Computed values

Calculations on Zr2Ge3 (space group Pmmn) with r2SCAN yield a formation energy per atom of -0.67 eV atom⁻¹.